Simulation summary

SrLaMn2O6 [I-42m]
functional: r2SCAN+U
V/N: 12 Å3/atom